Simulation summary

HSE06 hybrid DFT predicts that the Ge-Ta pair (GeZr–TaZr) in m-ZrO$_{2}$ (charge 0, spin 1/2, about C1 symmetry, nucleus: Ta with 7 O at 1.96 to 2.25 Å, part of the defect, 3.89 Å from the atom with the most spin) (remark: this charge is never the stable one) has a spin density integrated over the atom's Voronoi cell of 0.008 electrons and a d-orbital spin population in the atom's PAW sphere of 0.008 electrons.

HSE06 hybrid DFT gives the Mg-Y pair (MgAl–YAl) in α-Al$_{2}$O$_{3}$ (charge +2, spin 3/2, about C1 symmetry, nucleus: Y with 8 O at 2.07 to 3.00 Å, part of the defect, 3.05 Å from the atom with the most spin) a spin density integrated over the atom's Voronoi cell of 0.016 electrons, an integrated s spin density inside the atomic PAW sphere of 0.003 electrons, an integrated p spin density inside the atomic PAW sphere of 0.025 electrons, a d-orbital spin population in the atom's PAW sphere of 0.017 electrons and a f-orbital spin population in the atom's PAW sphere of 0.005 electrons.

r²SCAN on HSE06 geometries predicts that Si-site W (WSi) in beta-SiC (3C polytype, charge +1, spin 1/2, about D2d symmetry, nucleus: Si with 4 C at 1.88 to 1.89 Å, 5.34 Å from the atom with the most spin, mean of 8 alike) has a spin density integrated over the atom's Voronoi cell of 0.001 electrons.

PBEsol on HSE06 geometries predicts that the Zn-vacancy pair (ZnSn–VO) in rutile SnO$_{2}$ (charge +1, spin 1/2, about Cs symmetry, nucleus: Sn with 5 O at 1.95 to 2.04 Å, 3.93 Å from the atom with the most spin) has a spin density integrated over the atom's Voronoi cell of 0.000 electrons.